{"compound": "Ca2Ba3As4", "space_group": "C2/m", "method": "r2SCAN+rVV10", "mean Bader charge (Ba) [e]": 1.31, "mean Bader charge (Ca) [e]": 1.35, "mean Bader charge (As) [e]": -1.66}
{"compound": "Al12PdMg16", "space_group": "Cm", "method": "DFT (r2SCAN)", "mean Bader charge (Mg) [e]": 1.41, "mean Bader charge (Pd) [e]": -2.97, "mean Bader charge (Al) [e]": -1.63}
{"compound": "LiY6Al5", "space_group": "Cmmm", "method": "DFT (r2SCAN)", "mean Bader charge (Li) [e]": 0.82, "mean Bader charge (Y) [e]": 1.31, "mean Bader charge (Al) [e]": -1.74}
{"compound": "NbCuO3F", "space_group": "P-1", "method": "DFT (r2SCAN)", "mean Bader charge (Cu) [e]": 1.31, "mean Bader charge (Nb) [e]": 2.86, "mean Bader charge (O) [e]": -1.14, "mean Bader charge (F) [e]": -0.75}
{"compound": "WAlGe", "space_group": "F222", "method": "DFT (r2SCAN)", "mean Bader charge (W) [e]": -0.99, "mean Bader charge (Al) [e]": 1.70, "mean Bader charge (Ge) [e]": -0.71}
{"compound": "Ti2BiN", "space_group": "P63/mmc", "method": "DFT (r2SCAN)", "mean Bader charge (Ti) [e]": 1.39, "mean Bader charge (Bi) [e]": -0.83, "mean Bader charge (N) [e]": -1.95}
{"compound": "In3IrY4", "space_group": "P4/mmm", "method": "DFT (r2SCAN)", "mean Bader charge (Y) [e]": 1.48, "mean Bader charge (Ir) [e]": -2.07, "mean Bader charge (In) [e]": -1.28}
{"compound": "Zn3PtZr4", "space_group": "Pmm2", "method": "DFT (r2SCAN)", "mean Bader charge (Zr) [e]": 1.35, "mean Bader charge (Pt) [e]": -2.03, "mean Bader charge (Zn) [e]": -1.13}
{"compound": "YPb2TlBr8", "space_group": "P2/m", "method": "r2SCAN+rVV10", "mean Bader charge (Tl) [e]": 0.70, "mean Bader charge (Pb) [e]": 1.23, "mean Bader charge (Y) [e]": 2.10, "mean Bader charge (Br) [e]": -0.66}
{"compound": "C12H10Cu3N36O2", "space_group": "P-1", "method": "r2SCAN+rVV10", "mean Bader charge (Cu) [e]": 1.20, "mean Bader charge (C) [e]": 1.65, "mean Bader charge (O) [e]": -1.22, "mean Bader charge (N) [e]": -0.74, "mean Bader charge (H) [e]": 0.56}
{"compound": "Tl2SrNb2O7", "space_group": "C2/m", "method": "r2SCAN+rVV10", "mean Bader charge (Tl) [e]": 0.75, "mean Bader charge (Sr) [e]": 1.64, "mean Bader charge (Nb) [e]": 2.85, "mean Bader charge (O) [e]": -1.26}
{"compound": "Cr10BaS16", "space_group": "P-1", "method": "DFT (r2SCAN)", "mean Bader charge (Ba) [e]": 1.62, "mean Bader charge (Cr) [e]": 1.40, "mean Bader charge (S) [e]": -0.97}
{"compound": "alfredopetrovite (Al2(SeO3)3·6H2O)", "method": "r2SCAN+rVV10", "mean Bader charge (Al) [e]": 2.61, "mean Bader charge (H) [e]": 0.66, "mean Bader charge (Se) [e]": 2.11, "mean Bader charge (O) [e]": -1.30}
{"compound": "SrIrIn4", "space_group": "Cmcm", "method": "DFT (r2SCAN)", "mean Bader charge (Sr) [e]": 1.35, "mean Bader charge (Ir) [e]": -1.48, "mean Bader charge (In) [e]": 0.03}
{"compound": "Au3RhBa7", "space_group": "Cm", "method": "DFT (r2SCAN)", "mean Bader charge (Ba) [e]": 0.95, "mean Bader charge (Rh) [e]": -1.92, "mean Bader charge (Au) [e]": -1.58}
{"compound": "C14H11NO3", "space_group": "P21", "method": "r2SCAN+rVV10", "mean Bader charge (C) [e]": 0.05, "mean Bader charge (H) [e]": 0.07, "mean Bader charge (O) [e]": -0.65, "mean Bader charge (N) [e]": 0.47}
{"compound": "Rb2C3O3N3H", "space_group": "Cmcm", "method": "DFT (r2SCAN)", "mean Bader charge (Rb) [e]": 0.89, "mean Bader charge (C) [e]": 1.88, "mean Bader charge (O) [e]": -1.32, "mean Bader charge (N) [e]": -1.32, "mean Bader charge (H) [e]": 0.51}
{"compound": "NiThF6", "space_group": "Fm-3m", "method": "r2SCAN+U", "mean Bader charge (Ni) [e]": 1.55, "mean Bader charge (Th) [e]": 3.03, "mean Bader charge (F) [e]": -0.76}
{"compound": "AlInAu2Li4", "space_group": "P-4m2", "method": "DFT (r2SCAN)", "mean Bader charge (Li) [e]": 0.85, "mean Bader charge (Au) [e]": -2.22, "mean Bader charge (In) [e]": -0.19, "mean Bader charge (Al) [e]": 1.22}
{"compound": "C12H16GaNO5W", "space_group": "P-1", "method": "r2SCAN+rVV10", "mean Bader charge (N) [e]": -1.11, "mean Bader charge (H) [e]": -0.05, "mean Bader charge (Ga) [e]": 1.22, "mean Bader charge (W) [e]": 1.56, "mean Bader charge (C) [e]": 0.43, "mean Bader charge (O) [e]": -1.20}
{"compound": "Ni4Ca2AsP3", "space_group": "P-4m2", "method": "DFT (r2SCAN)", "mean Bader charge (Ca) [e]": 1.39, "mean Bader charge (Ni) [e]": -0.05, "mean Bader charge (As) [e]": -0.29, "mean Bader charge (P) [e]": -0.76}
{"compound": "Sm2Te4O11", "space_group": "C2/c", "method": "DFT (r2SCAN)", "mean Bader charge (Sm) [e]": 2.30, "mean Bader charge (Te) [e]": 2.35, "mean Bader charge (O) [e]": -1.27}
{"compound": "double perovskite OsBa2LiO6", "method": "DFT (r2SCAN)", "mean Bader charge (Li) [e]": 0.92, "mean Bader charge (Ba) [e]": 1.62, "mean Bader charge (Os) [e]": 2.70, "mean Bader charge (O) [e]": -1.14}
{"compound": "NpZnO4", "space_group": "Cmmm", "method": "r2SCAN+U", "mean Bader charge (Zn) [e]": 1.44, "mean Bader charge (Np) [e]": 2.86, "mean Bader charge (O) [e]": -1.08}